Computed values

When the gas-phase dissociative ionization e⁻ + Mo(acac)2 → Mo(acac)⁺ + acac + 2 e⁻ (acac: acetylacetonato) is calculated with ωB97M-V//ωB97X-D3(BJ) (remark: not checked against measurements), the thermochemical threshold energy at 0 K is 10.79 eV. When the gas-phase dissociative ionization e⁻ + SnMe3(SMe) → SnMe3⁺ + SMe + 2 e⁻ is calculated with B2GP-PLYP-D3(BJ)//ωB97X-D3(BJ) (remark: not checked against measurements), the thermochemical threshold energy at 0 K is 9.39 eV. We ran r2SCAN-D4//ωB97X-D3(BJ) on dissociative ionization of gaseous SiOBr2 into SiOBr + Br⁺ + 2 e⁻ by electron impact (remark: not checked against measurements) and found that its thermochemical threshold energy at 0 K is 15.32 eV. When H atom elimination from TaH2F3 upon gas-phase electron capture to leave the TaHF3⁻ anion is calculated with PBE0-D3(BJ)//ωB97X-D3(BJ) (remark: not checked against measurements), the thermochemical threshold energy at 0 K is 1.67 eV. When the gas-phase dissociative electron attachment e⁻ + CF3C≡CF → CF3⁻ + C2F (parent molecule: tetrafluoropropyne) is calculated with r2SCAN-D4//ωB97X-D3(BJ) (remark: not checked against measurements), the thermochemical threshold energy at 0 K is 3.55 eV. When the gas-phase dissociative electron attachment e⁻ + ZnEt(OEt) → ZnEt + OEt⁻ is calculated with PBE0-D3(BJ)//ωB97X-D3(BJ) (remark: not checked against measurements), the thermochemical threshold energy at 0 K is 1.98 eV. When the gas-phase ion-pair formation e⁻ + GeH(OMe)3 → GeH(OMe)2⁻ + OCH3⁺ (rearranged) + e⁻ is calculated with ωB97M-V//ωB97X-D3(BJ) (remark: not checked against measurements), the thermochemical threshold energy at 0 K is 8.84 eV. We ran r2SCAN-D4//ωB97X-D3(BJ) on the appearance of Ta⁺ from gas-phase TaBr under electron impact (co-products: Br + 2 e⁻) (remark: not checked against measurements; a ground state's spin is unsure; an atom's spin-orbit lowering may be too small) and found that its thermochemical threshold energy at 0 K is 11.01 eV. When the electron-induced heterolysis NiF(OH) → NiF⁺ + OH⁻ in the gas phase is calculated with CCSD(T)//ωB97X-D3(BJ) (remark: not checked against measurements), the thermochemical threshold energy at 0 K is 11.67 eV. When H atom elimination from Si(O)H(OH) upon gas-phase electron capture to leave the SiO(OH)⁻ anion is calculated with B2GP-PLYP-D3(BJ)//ωB97X-D3(BJ) (remark: not checked against measurements), the thermochemical threshold energy at 0 K is 1.19 eV. We ran CCSD(T)//ωB97X-D3(BJ) on the gas-phase dissociative electron attachment e⁻ + i-C4H10 → iBu⁻ + H (parent molecule: isobutane) (remark: not checked against measurements) and found that its thermochemical threshold energy at 0 K is 4.21 eV. When dissociative ionization of gaseous SnCl3Br into SnCl2Br + Cl⁺ + 2 e⁻ by electron impact is calculated with r2SCAN-D4//ωB97X-D3(BJ) (remark: not checked against measurements), the thermochemical threshold energy at 0 K is 16.46 eV. We ran B2GP-PLYP-D3(BJ)//ωB97X-D3(BJ) on gas-phase negative ion formation via e⁻ + CrO2Cl(NH2) → CrOCl(NH2) + O⁻ (remark: not checked against measurements; the double hybrid and the other functionals disagree; spin-contaminated) and found that its thermochemical threshold energy at 0 K is 4.78 eV. When the gas-phase dissociative electron attachment e⁻ + In(NH2)2 → In(NH2) + NH2⁻ is calculated with r2SCAN-D4//ωB97X-D3(BJ) (remark: not checked against measurements), the thermochemical threshold energy at 0 K is 0.71 eV. When the gas-phase dissociative ionization e⁻ + S(O)H → SO + H⁺ + 2 e⁻ is calculated with CCSD(T)//ωB97X-D3(BJ) (remark: not checked against measurements), the thermochemical threshold energy at 0 K is 16.05 eV. When the gas-phase dissociative ionization e⁻ + Hf(SMe)4 → Hf(SMe)3⁺ (rearranged) + SMe + 2 e⁻ is calculated with B2GP-PLYP-D3(BJ)//ωB97X-D3(BJ) (remark: not checked against measurements), the thermochemical threshold energy at 0 K is 10.24 eV.